Within hybrid DFT (HSE06), Na3CrH6 in R-3 (remark: without LO-TO splitting) is found to have a highest-frequency Γ mode without LO–TO splitting of 1662 1/cm.

Within optPBE-vdW, KInO2 in P63/mmc is found to have a calculated lowest direct band-gap energy E_dir of 2.192 eV.